| compound | symmetry | theory | result |
|---|---|---|---|
| NaCa2InCl8 | P2/m | r²SCAN+rVV10 | electron mass (at 19° from [101]) 0.84 m_e; electron mass (at 22° from [10−1]) 1.5 m_e; electron mass (along b) 1.7 m_e |
| NH4FePO4·H2O | #7 | r²SCAN+U+rVV10 | electron mass (at 19° from the normal to the bc plane) 0.71 m_e; electron mass (along b) 0.75 m_e; electron mass (at 19° from c) 0.90 m_e |
| NpCe2Na3N6 | #12 | DFT (r2SCAN) | electron mass (at 2° from c) 11 m_e |
| ZnBi2B2O7 | #32 | DFT (r2SCAN) | electron mass (along b) 0.48 m_e; electron mass (along a) 0.48 m_e; electron mass (along c) 0.53 m_e |